We ran HSE06 hybrid DFT on the (10-10) surface of Sc3Au2CuZn3 in P-62m (18.2 Å film) (remark: doubtful: it includes the strain energy of another functional's geometry) and found that its surface energy per unit area is 1.59 J/m².